At the vdW-DF-C09 level, an isolated sheet of TaSSe (P6$_{3}$mc) (1L) shows a cleavage energy of 0.56 J/m².

According to vdW-DF-C09, an isolated sheet of NbSn$_{3}$S$_{8}$ (P$\bar{3}$m1) (number of layers: 2) (remark: doubtful: the cells may differ in a second way, such as a distortion that only some of them made, so their differences needn't come from the stated change) has a cleavage energy of 0.40 J/m².

At the LDA level, an isolated sheet of Bi$_{2}$Te$_{3}$ (R$\bar{3}$m) (1L) shows a cleavage energy of 0.32 J/m².

At the r2SCAN+D3(BJ) level, a sheet of beta-GaSe (P63/mmc) (1 layer) shows a cleavage energy of 0.26 J/m².